Computed values

amorphous InGaZnO₄ generated with a cooling rate of 270 K/ps, Ga atom (bonded to 6 O at 1.91 to 2.19 Å), defect-free, quenched sample 6 by LAK on r2SCAN geometries (remark: such values missed their lab check; a learned potential made the glass) => C_Q(⁷¹Ga) -5.7 MHz